DFT results

crystal; space group; functional; remark; C44 [GPa]; Hill-averaged Poisson ratio; polycrystalline longitudinal elastic wave velocity vl [km s⁻¹]; isotropic aggregate VS [km s⁻¹]; θD from elastic constants [K]
Na2Cu2CaBi2; #166; PET-MAD-S 1.6 (machine-learned potential); -; 19.31; 0.221; 3.295; 1.973; 222.7
Mo3Ir2Cu3; #155; MACE-MPA-0 (machine-learned potential); -; 81.28; 0.363; 5.152; 2.386; 329.9
CsZn4Bi2As; #123; PET-OMat-S (machine-learned potential); doubtful: the cell is unstable against strain in DFT; 14.83; 0.264; 2.591; 1.467; 158.3
Ag2CuAl3; #156; PET-MAD-S 1.6 (machine-learned potential); -; 23.96; 0.361; 4.646; 2.167; 290.9